First-principles data

ωB97X-D3(BJ) gives the initial complex formed between Hf(CH3O)Cl3 and CH3OH in the gas phase before protolytic cleavage to Hf(CH3O)2Cl2 and HCl (calculated as a singlet) a Hf-Cl bond length (bond that breaks during the reaction) of 2.39 Å, a Mayer bond order for the hafnium–chlorine bond that undergoes cleavage in the reaction of 0.94, a H-O bond length (bond that breaks during the reaction) of 0.97 Å, a Mayer bond order for the hydrogen–oxygen bond that undergoes cleavage in the reaction of 0.94, a Hf-O internuclear distance for the bond formed in going from reactants to products of 2.32 Å and a Mayer bond order of the Hf–O bond formed in the reaction of 0.32.
ωB97X-D3(BJ) predicts that the pre-reaction complex of the gas-phase protolysis HfCl4 + CH3C(O)OH → Hf(CH3C(O)O)Cl3 + HCl (calculated as a singlet) has a Hf-Cl bond length (bond that breaks during the reaction) of 2.41 Å, a Mayer bond order for the hafnium–chlorine bond that undergoes cleavage in the reaction of 0.89, a H-O bond length (bond that breaks during the reaction) of 0.99 Å, a Mayer bond order for the hydrogen–oxygen bond that undergoes cleavage in the reaction of 0.88, a Hf-O internuclear distance for the bond formed in going from reactants to products of 2.23 Å and a Mayer bond order of the Hf–O bond formed in the reaction of 0.38.